Calculated properties

DFT (r2SCAN) predicts that the (100) surface of Cs2MgI4 (I4/mmm) (5.8 Å film) has a surface energy of 0.10 J m-2. DFT-PBEsol gives GaPd2La (11-20) (R-3m) (4.4 Å film) a surface energy of 1.21 J m-2. MS1 gives PdScY (0 0 1) (Pnma) (8.3 Å film) (remark: doubtful: it includes the strain energy of another functional's geometry) a surface energy of 1.22 J m-2. DFT-PBEsol predicts that the (010) surface of Ag2GeTe3 (Cc) (6.7 Å film) has a surface energy of 0.29 J m-2. hybrid DFT (HSE06) gives InPt2Hf2Sb (1 1 0) (I-42d) (8.9 Å film) (remark: doubtful: it includes the strain energy of another functional's geometry) a surface energy of 1.92 J m-2. PET-OMat-S+D3(BJ) (machine-learned potential) predicts that Cu3Au-type SnPd3 (3 1 1) (6.0 Å film) has a surface energy of 2.01 J m-2. hybrid DFT (HSE06) gives UAsS (1 0 0) (P4/nmm) (3.8 Å film) (remark: doubtful: it includes the strain energy of another functional's geometry) a surface energy of 0.89 J m-2. MACE-MPA-0 (machine-learned potential) gives AuNa3O2 (1 0 0) (P4_2/mnm) (9.7 Å film) a surface energy of 0.52 J m-2. MACE-MPA-0 (machine-learned potential) gives Hg2NaRbBr6 (11-20) (R-3) (10.7 Å film) a surface energy of 0.02 J m-2. r2SCAN+rVV10 predicts that the (100) surface of SrCuCrAs2 (I-4m2) (8.0 Å film) (remark: doubtful: it includes the strain energy of another functional's geometry) has a surface energy of 0.95 J m-2. DFT (r2SCAN) predicts that the (10-11) surface of Ta3C2 (R-3c) (4.5 Å film) has a surface energy of 3.24 J m-2. hybrid DFT (HSE06) gives the (100) surface of CoPtNi2 (I4/mmm) (3.6 Å film) (remark: doubtful: it includes the strain energy of another functional's geometry) a surface energy of 1.64 J m-2.